Computed values

* C11H6ClN4O3Re (P-1): HSE06 calculated direct gap Eg^dir 2.25 eV, bandgap calculated with spin–orbit coupling (SOC) 2.09 eV, calculated min. direct gap (incl. SOC) 2.15 eV
* TiTeO3F2 (No. 11): HSE06 calculated band-gap energy 4.4 eV
* Y3IrAl3SnSi (No. 174): r2SCAN interband contribution to ε2 at 3 eV 16, interband contribution to ε2 at 5 eV 8.6
* MgTiZnGa (No. 47): r2SCAN elastic constant C11 143 GPa, elastic constant C12 76.6 GPa, elastic constant C13 66.1 GPa, elastic constant C22 166 GPa, elastic constant C23 27.3 GPa, elastic constant C33 166 GPa
* Y3Ni8Ag (No. 160): r2SCAN G-modulus 57.3 GPa, Young modulus 151 GPa, negative ratio of transverse to axial strain 0.31, ρ_calc 8.07 g/cm^3, inverse volume compressibility 135 GPa, universal elastic anisotropy index 0.14
* Co4Ni8Pt (No. 12): r2SCAN average Bader volume of Co 10.4 Å^3, average Bader volume of Ni 10.7 Å^3, average Bader volume of Pt 16.5 Å^3
* TiNbZn2 (No. 123): r2SCAN R(450 nm) 51 %, R(550 nm) 51 %, R(633 nm) 49 %, R(650 nm) 49 %
* Ti4Co5In (P4/mmm): r2SCAN formation enthalpy -0.3 eV/atom
* NiC6N2H4Br2 (No. 26): r²SCAN+rVV10 me* 3.60 m_0
* Ni9Zn2Sb (No. 123): r2SCAN total magnetic moment per atom 0.0 μB/atom
* C14H16CdN10O8 (No. 2): r²SCAN+rVV10 formation enthalpy -0.4 eV/atom
* chopinite Mg3(PO4)2 (P21/c): r2SCAN calculated direct gap Eg^dir 6.12 eV